a-Si<sub>3</sub>N<sub>4</sub> surface at coverages of 4.3 nm⁻² for NH<sub>2</sub> and 4.3 nm⁻² for NH, surface N atom (bonded to 3 Si; 3.7 Å below the adsorbate-free surface's top heavy atom) beside intact adsorbed Ti(NMe2)4, at a coverage of 0.86/nm² | r²SCAN on r²SCAN+rVV10 geometries (remark: one small patch, and a learned potential made the glass; the surface is metastable, as it has a lower form; partly dissociated, with a bond stretched by over 18%; a bond of the surface opens) | Bader effective charge of nitrogen in the ground state: -2.29 e | atoms-in-molecules (AIM) charge on N with the core vacancy present and its charge counted: -1.72 e
wurtzite gallium(III) nitride in P6<sub>3</sub>mc, #186, P<sub>N</sub>-As<sub>N</sub>, q = +2 | r2SCAN | Bader charge of one N atom 3.6 Å from the defect center: -1.60 e | mean Bader charge per atom for 2 Ga atoms lying 3.6 Å from the defect center: 1.48 e | Bader charge of one N atom 3.7 Å from the defect center: -1.60 e | Bader charge of one N atom 4.7 Å from the defect center: -1.58 e